Computed values

Formula & Space group & Method & Result & measured \\
\hline
η6-Cu$_{5}$Sn$_{4}$ & No. 5 & r2SCAN meta-GGA & density 8.37 g/cm³; energy above competing phases 27 meV/atom; cohesive energy 3.59 eV/atom; states at Fermi level 0.32 per eV per atom & - \\
LaHBr$_{2}$ & No. 194 & r2SCAN+rVV10 & density 4.91 g/cm³; energy above competing phases -43 meV/atom; cohesive energy 4.22 eV/atom & - \\
ScHfSb & No. 139 & r2SCAN meta-GGA & density 8.41 g/cm³; energy above competing phases 36 meV/atom; states at Fermi level 0.92 per eV per atom & - \\
Mn$_{3}$CrSe$_{6}$ & No. 148 & r2SCAN meta-GGA & density 5.40 g/cm³; energy above competing phases 30 meV/atom; cohesive energy 3.61 eV/atom; states at Fermi level 0.35 per eV per atom & - \\
FeGaAl & No. 47 & r2SCAN meta-GGA & density 5.46 g/cm³; energy above competing phases 12 meV/atom; cohesive energy 3.87 eV/atom; states at Fermi level 0.09 per eV per atom & - \\
PtCrSbO6 & P21 & r2SCAN+U & density 7.92 g/cm³; energy above competing phases 15 meV/atom & - \\
RaCu(AsO$_{4}$)F & No. 19 & r2SCAN+U & density 6.44 g/cm³; energy above competing phases -22 meV/atom & - \\
Magnéli phase V5O9 & P-1 & r2SCAN+U & density 4.67 g/cm³; energy above competing phases 3 meV/atom; states at Fermi level 0.12 per eV per atom & - \\
Sr$_{5}$Al$_{6}$ & No. 12 & r2SCAN meta-GGA & density 2.79 g/cm³; energy above competing phases 57 meV/atom; cohesive energy 3.00 eV/atom; states at Fermi level 0.50 per eV per atom & - \\
B1 indium mononitride & - & r2SCAN meta-GGA & density 8.48 g/cm³; energy above competing phases 169 meV/atom; cohesive energy 3.52 eV/atom & InN (P63mc): cohesive energy 3.86 eV per atom (heats of formation); InN (wurtzite, P63mc): density 6810 kg/m³ (300 K) \\
Fe$_{2}$SnS$_{4}$ & No. 62 & r2SCAN meta-GGA & density 4.27 g/cm³; energy above competing phases 105 meV/atom; cohesive energy 3.92 eV/atom & Fe2SnS4 (distorted inverse spinel, I41/a): density 4.32 g/cm³ (single crystal, X-ray density, X-ray diffraction) \\
CaZn(CO3)2 & R-3 & rev-vdW-DF2 & density 3.47 g/cm³; energy above competing phases 2 meV/atom & density 3.45 g/cm³ (minrecordite, given as specific gravity) \\
Sc$_{2}$Ni$_{2}$In & No. 127 & r2SCAN meta-GGA & density 6.34 g/cm³; energy above competing phases 14 meV/atom; cohesive energy 4.48 eV/atom; states at Fermi level 0.52 per eV per atom & - \\
Hf4CN & Cmmm & r2SCAN+rVV10 & density 13.05 g/cm³; energy above competing phases 46 meV/atom; cohesive energy 7.61 eV/atom; states at Fermi level 0.40 per eV per atom & - \\
Ge$_{3}$As$_{2}$P & No. 12 & r2SCAN+rVV10 & density 4.83 g/cm³; energy above competing phases 1 meV/atom; cohesive energy 3.68 eV/atom & - \\
YBiSe$_{3}$ & No. 160 & r2SCAN meta-GGA & density 6.01 g/cm³; energy above competing phases 38 meV/atom; cohesive energy 4.07 eV/atom & - \\
Tb2Co3Ge5 & Ibam & DFT (PBEsol) & density 9.05 g/cm³; energy above competing phases -19 meV/atom; states at Fermi level 0.56 per eV per atom & - \\
Y$_{2}$Zr$_{2}$N$_{3}$ & No. 12 & r2SCAN meta-GGA & density 6.16 g/cm³; energy above competing phases 42 meV/atom; cohesive energy 6.53 eV/atom; states at Fermi level 0.33 per eV per atom & - \\
CdZn3S4 & P-43m & r2SCAN meta-GGA & density 4.34 g/cm³; energy above competing phases 18 meV/atom; cohesive energy 3.07 eV/atom & - \\
Rb$_{5}$GdMo$_{4}$O$_{16}$ & No. 10 & r2SCAN+U & density 4.35 g/cm³; energy above competing phases 2 meV/atom & - \\
Tl$_{3}$RhF$_{6}$ & No. 225 & r2SCAN+rVV10 & density 7.60 g/cm³; energy above competing phases 33 meV/atom; cohesive energy 3.73 eV/atom & - \\
SrSbBr & No. 11 & r2SCAN+rVV10 & density 5.31 g/cm³; energy above competing phases -35 meV/atom; cohesive energy 3.73 eV/atom; states at Fermi level 0.01 per eV per atom & - \\
Mn$_{2}$VGe & No. 225 & r2SCAN meta-GGA & density 6.95 g/cm³; energy above competing phases 1 meV/atom; cohesive energy 3.99 eV/atom; states at Fermi level 0.24 per eV per atom & - \\
Y3C2 & C2/m & r2SCAN meta-GGA & density 4.70 g/cm³; energy above competing phases 21 meV/atom; cohesive energy 5.94 eV/atom; states at Fermi level 0.03 per eV per atom & - \\